Ag₃Mg₅ in Amm2, no. 38; PBEsol (remark: doubtful); near-Fermi-level density of states (DOS, window half-width ≈ 0.2 eV): 0.278 states/eV per atom
Cd7Si in P4/mmm, +1% uniaxial strain along [001], other dimensions held; PBEsol; near-Fermi-level density of states (DOS, window half-width ≈ 0.2 eV): 0.355 states/eV per atom; uniaxial normal stress (compression negative): 0.928 GPa